Computed values

barium nitride (Ba2N) (R-3m, No. 166), (11-20) slab, film thickness 9.8 Å | r²SCAN | surface energy: 0.3 J/m2